First-principles data

Formula	Symmetry	System	Theory	Result
chalcopyrite cadmium germanium diarsenide(110) surface	No. 122	12.6 Å film	r²SCAN	E_vac − E_VBM 5.2 eV
CdF2	-	(111) film, about 10 Å thick, with Br for the outermost F	r²SCAN	theoretical band gap 2.7 eV
TiWTe8	P422	(100) surface, 19.3 Å film	GGA-PBEsol	γ_surf 0.2 J/m2
Ni2Th	No. 227	Pt incorporated on the Ni sublattice (Pt_Ni), 1 in 16	r²SCAN	length of lattice vector a 7.320 Å; avg. dopant–NN distance (6 neighbors) 2.639 Å; ΔV/V (per-atom volumes) 1.548 %